Calculated properties

crystal	case	functional	d_min(O–In) [Å]	length of the longest oxygen–indium bond [Å]
hydroxylated (111)-oriented slab of bixbyite In₂O₃ with 3.4 bridged OH groups per nm²	surface O atom (bonded to 3 In; 0.8 Å below the surface's top heavy atom; one of 9 alike)	r2SCAN+rVV10	2.13	2.21